{"formula": "cubic InRh₂Mg", "sg": "Fm-3m", "case": "(110) facet, 6.6 Å film", "xc": "r²SCAN", "nearest-neighbor distance averaged over all atoms [Å]": 2.667, "geometric slab thickness excluding atomic radii [Å]": 4.681, "shortest interatomic distance [Å]": 2.597}
{"formula": "rhombohedral ordered Mg₀.₄Cd₀.₆S₀.₆Se₀.₄", "sg": "R3m", "case": "(11-20) facet, 8.3 Å film", "xc": "HSE06", "nearest-neighbor distance averaged over all atoms [Å]": 2.479, "geometric slab thickness excluding atomic radii [Å]": 7.060, "shortest interatomic distance [Å]": 2.361}
{"formula": "cubic CoMnVSi", "sg": "F-43m", "case": "(110) facet, 4.0 Å film", "xc": "PBEsol", "remark": "doubtful", "nearest-neighbor distance averaged over all atoms [Å]": 2.284, "geometric slab thickness excluding atomic radii [Å]": 2.050, "shortest interatomic distance [Å]": 2.213}
{"formula": "U2Pd2In", "sg": "P4/mbm", "case": "(100) surface, 7.5 Å film", "xc": "PBEsol", "nearest-neighbor distance averaged over all atoms [Å]": 2.634, "geometric slab thickness excluding atomic radii [Å]": 6.173, "shortest interatomic distance [Å]": 2.396}